{"compound": "Ti₂PtN", "space_group": "No. 63", "method": "DFT (r2SCAN)", "color coordinate L*": 79, "CIELAB a* (+ red, − green)": -2, "CIELAB b*": 2, "CIELAB chroma C*": 3}
{"compound": "MgVPd4", "space_group": "P4/mmm", "method": "DFT (r2SCAN)", "mean net atomic charge of Mg from Bader analysis [e]": 1.57, "mean net atomic charge of V from Bader analysis [e]": 1.10, "mean net atomic charge of Pd from Bader analysis [e]": -0.67}